Crystal; Space group; System; Functional; Remark; Result
*CH3CHCH2 → *CH3CHCH + *H on the N/Ti-terminated TiN(100) facet; -; -; RPBE//rev-vdW-DF2; -; energy of the activated complex relative to the reactant in the gas phase 1.55 eV
non-crystalline In–Ga–Zn oxide with [In]:[Ga]:[Zn] = 1:1:4; -; "Ga atom (bonded to 4 O; 2.44 Å from the defect) at interstitial H (charge -1; as a hydroxyl; nearest metals Ga at 2.4 Å, Zn at 2.5 Å, Zn at 2.6 Å, Ga at 2.8 Å and Ga at 3.0 Å)"; r2SCAN; "such values missed their lab check; a learned potential made the glass; it may ionize in a larger cell; metals trap two of the electrons, and in HSE06 such forms are almost never as stable as charge +1; the sign means little, as η is near 1"; "nuclear quadrupole coupling constant C_Q of ⁷¹Ga 24.6 MHz; η_Q 0.91"
wurtzite Al0.67Sc0.33N(0001) capacitor with short-circuited Pt(111) electrodes; -; 8 cation planes thick, ordered alloy with zigzag chains of the rarer cation, fcc Pt strained to fit the film, abrupt single-domain model, with 1/3 H added for each outermost cation at its top interface, polarized away from the top interface, planes counted from the interface that the polarization points away from; r²SCAN+rVV10; not checked against measurements; "mean cation Bader charge q_Bader in cation plane 7 2.23 e; mean cation Bader charge q_Bader in cation plane 8 2.19 e"
gaseous ReOF4⁻; -; singlet, anion of: tetrafluorooxorhenium; r²SCAN-D4//ωB97X-D3(BJ); -; electronic energy difference (triplet minus singlet) 0.17 eV
clean W(110) surface; -; "reaction MoCl5 → MoCl4* + Cl* at a full inhibitor layer of iodoethane (bound by EtI → C2H4* + I* + ½ H2; 2.7 per nm²), less one molecule per cell,, 1.48 nm² supercell, gas pressure 10 Pa"; transition-state theory on r²SCAN+rVV10; "not checked against measurements; an unconfirmed saddle; the inhibitors move aside, over an unknown barrier; the reference layer relaxed to a lower form; with estimated vibrations"; "E_a(from adsorbed state, 400 °C) in the Arrhenius rate law 0.35 eV; base-10 logarithm of the Arrhenius A factor for reaction from the adsorbed precursor state in s⁻¹ at 400 °C 13.2; log10 k_fwd (k_fwd in s⁻¹, adsorbed reactant) at 400 °C 10.6; decadic logarithm of the reverse reaction rate constant, k in s⁻¹, at 400 °C 11.0; lg(r_f / s⁻¹) per site, reverse reaction excluded, T = 400 °C 4.1"
gas-phase ion-pair formation e⁻ + HfF4(OMe2) → HfF4⁻ + Me2O⁺ + e⁻; -; -; ωB97M-V//ωB97X-D3(BJ); not checked against measurements; thermochemical onset at 0 K 10.28 eV
ferroelectric o-phase (Pca21) Hf0.5Zr0.5O2 (111) layer between two grounded Ru (0001) contacts; -; 6 cation planes thick, ordered alloy, hcp Ru strained to fit the film, abrupt single-domain model, polarization counted from cubic fluorite, with 1/2 O removed for each outermost cation at its top interface, polarized away from the top interface, at the interface that the polarization points toward; r²SCAN+rVV10; not checked against measurements; "film–electrode spacing, measured from the outermost cations to the first electrode plane 2.79 angstrom; corrugation of the electrode plane nearest the film 0.15 angstrom; Bader charge summed over the near half of the electrode, per interface area -0.85 e/nm²; average Bader charge of the film's outermost O atoms -1.27 e; Δz_max of the film's O beyond its outermost cations 0.79 angstrom"
HCl adsorbed on bare 4H-SiC(11-20); -; coverage 0.93 per nm², reacted: split into Cl (on Si) and H (on C), 1 Cl-H bond opened; ωB97M-V//r²SCAN+rVV10; "the same calculation in r2SCAN+rVV10 missed its lab check; other products may be lower"; energy change on reactive adsorption of the gas-phase molecule (negative if exothermic) -3.33 eV
a-InGaZnO4 (cooling rate 3 K/ps); -; "O atom (bonded to 3 In and 1 Zn; 3.37 Å from the defect) at an O vacancy holding two H (charge 0; as two H on metals; the missing O was bonded to 2 In and 1 Ga; nearest metals Ga at 1.9 Å, In at 2.0 Å, In at 2.5 Å, Zn at 3.1 Å and Ga at 3.4 Å)"; HSE06 on r²SCAN geometries; "such values missed their lab check; a learned potential made the glass"; ¹⁷O NMR quadrupolar coupling parameter C_Q 2.74 MHz
gaseous Al(CF3); -; name: (trifluoromethyl)aluminium; ωB97X-D3(BJ); -; "Hirshfeld partial charge on aluminum 0.33 e; sum of Hirshfeld atomic charges over the CF3 group -0.33 e"
amorphous-phase In2O3; -; In atom (bonded to 5 O at 2.09 to 2.41 Å), non-defective cell, melt-quench realization 2; r²SCAN with semicore states; "such values missed their lab check, which had only other elements; a learned potential made the glass; the sign means little, as η is near 1"; ¹¹⁵In NQCC (C_Q) 183 MHz
zinc oxide ZnO; -; point defect Ag_Zn; HSE06; -; "zero-phonon transition energy for electron capture by the q = 0 defect 1.42 eV; lattice relaxation energy for electron capture by the 0 charge state 0.80 eV; mean phonon energy E_ph for capture of an electron by the 0 charge state 61 meV; lower bound on the HR factor for electron capture at charge 0 13.0; configuration-coordinate crossing-point barrier for electron capture by the 0 charge state 0.12 eV; peak emission energy E_em for electron capture at charge 0 (if radiative) 0.63 eV"
cleavage of the Si–N bond of the silicon nitride cluster model Si(NH2)3-NH2 by H3PO4 in aqueous solution; -; with 3 extra explicit solvent waters and 1 molar etchant, a second alternative (associative) to the lowest-lying pathway found; ωB97M-V/C-PCM//B3LYP-D4; "this method missed its lab check; ωB97M-V's Si-N barriers are far below those from measured etch rates"; free energy of activation ΔG_act (25 °C, max. rise from reactants or any prior minimum) 42.1 kJ mol⁻¹
bare Cu2O(111) surface; -; reaction Cu* + Hacnac(g) → Cu(acnac)* + H* (on O) (acnac = 4-iminopent-2-en-2-olate) at a top Cu atom (originally bonded to 1 O), 1.24 nm² slab cell; HSE06-D3(BJ)//r²SCAN+rVV10; "not checked against measurements; its electronic state is in doubt"; reaction energy of the ligand's uptake -0.72 eV
Pt2B; P63/mmc; -; RPBE//rev-vdW-DF2; not checked against measurements; "harmonic-level free energy change on formation from the elements at 200 °C -0.220 eV/atom; harmonic-level free energy change on formation from the elements at 300 °C -0.225 eV/atom; harmonic-level free energy change on formation from the elements at 400 °C -0.231 eV/atom"
gaseous Mo(CO)(PF3); -; name: carbonyl(trifluorophosphine)molybdenum; ωB97M-V//ωB97X-D3(BJ); "not checked against measurements; unsure, as CCSD(T) disagrees"; vertical detachment energy (VDE) of the anion 1.57 eV